Simulation summary

Within GGA-PBEsol, the wurtzite AlP(10-10) surface (10.0 Å thick layer) is found to have an ionization potential of 5.71 eV.

Within GGA-PBE, the GaAlTeO6(1 0 0) surface (space group P-421m) (6.9 Å thick layer) is found to have an ionization potential of 7.74 eV.

Within rev-vdW-DF2, a two-dimensional (2D) nanosheet of GeSb2Te4 (space group R3m) (1 ML) (remark: doubtful) is found to have an ionization potential of 5.29 eV.

Within RPBE, the YSc2InN4(1 0 0) surface (space group I4/mmm) (9.3 Å thick layer) is found to have an ionization potential of 3.27 eV.

Within LDA, the beta-Si3N4(0001) surface (4.4 Å thick layer) is found to have an ionization potential of 6.00 eV.

the rhombohedral In2O3(0001) surface (9.8 Å thick layer) was studied in PBE+D3(BJ), where its ionization potential equals 6.49 eV. Measurements on In2O3 (Ia-3) find an ionisation energy of 8.15 eV.

Within GGA-PBEsol, the (100) surface of BiCuSeO (space group P4/nmm) (7.9 Å film) is found to have an ionization potential of 4.14 eV.

the NaAgO(1 1 0) surface (space group F-43m) (3.9 Å thick layer) was studied in GGA-PBE, where its ionization potential equals 4.73 eV.

Within GGA-PBEsol, the (010) surface of In4AlP3Sb2 (space group R3m) (8.6 Å film) is found to have an ionization potential of 5.00 eV.

Within PBEsol+D3, a two-dimensional (2D) nanosheet of ordered GaTe0.5Se0.5 (space group R3m) (layer count 2) (remark: doubtful) is found to have an ionization potential of 5.52 eV.

Within LDA, the ordered ZnS0.75Se0.25(0 1 0) surface (space group Cm) (3.8 Å thick layer) is found to have an ionization potential of 6.26 eV.

A two-dimensional (2D) nanosheet of SnScSbTe4 was studied in optB88-vdW, where its ionization potential equals 4.73 eV.

The (100) surface of InAl2PAs2 (space group Imm2) (8.2 Å film) was studied in PBE+D3(BJ), where its ionization potential equals 5.37 eV.

Within GGA-PBE, the ordered Cd0.2Zn0.8Te(1 0 0) surface (space group I-4m2) (6.6 Å thick layer) is found to have an ionization potential of 5.18 eV.

Within r²SCAN, the ordered AlP0.75Sb0.25(11-20) surface (space group R3m) (9.9 Å thick layer) is found to have an ionization potential of 5.16 eV.

The (10-10) surface of wurtzite BeO (space group P63mc) (9.3 Å film) was studied in GGA-PBEsol, where its ionization potential equals 7.11 eV.

Within GGA-PBE, the (110) surface of HgTe (space group F-43m) (9.2 Å film) is found to have an ionization potential of 4.52 eV. When HgTe (F-43m) is measured, the ionisation energy is 5.5 eV (photoelectric threshold).

the YLuN2(1 1 0) surface (space group P4/mmm) (9.5 Å thick layer) was studied in HSE06, where its ionization potential equals 3.71 eV.

Within r²SCAN, the Cd3HgZnTe5(0 1 0) surface (space group Cm) (9.1 Å thick layer) is found to have an ionization potential of 5.40 eV.

the cubic GaN(1 1 0) surface (7.9 Å thick layer) was studied in GGA-PBE, where its ionization potential equals 5.60 eV. As measured, GaN (P63mc) has an ionisation energy of 7.5 eV (p-type; sum of electron affinity and band gap).

the GaAlO3(0001) surface (space group R-3) (17.9 Å thick layer) was studied in GGA-PBEsol, where its ionization potential equals 6.54 eV.

Within PBE+D3(BJ), a sheet of In3GaSe4 (space group Cm) (1 layer) (remark: doubtful) is found to have an ionization potential of 6.00 eV.

the Si(1 1 1) surface (H-capped slab of thickness 12.6 Å) was studied in GGA-PBE, where its ionization potential equals 4.78 eV.

A sheet of WSSe was studied in PBE0@PBE (remark: doubtful), where its ionization potential equals 6.40 eV.

Within HSE06@PBE, the BiSeCl(0 1 0) surface (space group Pnma) (8.3 Å thick layer) is found to have an ionization potential of 6.47 eV.

the In2AlSb2As(0 1 0) surface (space group Imm2) (13.3 Å thick layer) was studied in GGA-PBEsol, where its ionization potential equals 4.59 eV.

Within PBEsol+D3(BJ), the GaAl5P2As4(0 1 0) surface (space group Cm) (18.0 Å thick layer) is found to have an ionization potential of 5.31 eV.

Within GGA-PBEsol, the Sn3SeTe2(11-20) surface (space group P-3m1) (4.4 Å thick layer) is found to have an ionization potential of 4.72 eV.

Within GGA-PBEsol, the PbCdTe2(11-20) surface (space group R-3m) (6.6 Å thick layer) is found to have an ionization potential of 4.61 eV.

the AlTaO4(0 1 0) surface (space group C2/c) (10.0 Å thick layer) was studied in GGA-PBE, where its ionization potential equals 7.02 eV.

The (11-20) surface of La2ScAlO6 (space group R-3) (5.6 Å film) was studied in GGA-PBEsol, where its ionization potential equals 5.87 eV.

The (110) surface of zinc-blende AlAs (space group F-43m) (14.1 Å film) was studied in HSE06@PBE, where its ionization potential equals 5.74 eV. Experimentally, AlAs (F-43m) has an ionisation energy of 6 eV.